DFT results

In2MgO6Zn2 in R3m, +2.4% (0001) biaxial strain by DFT (PBEsol) -> electron band mass 0.18 m_0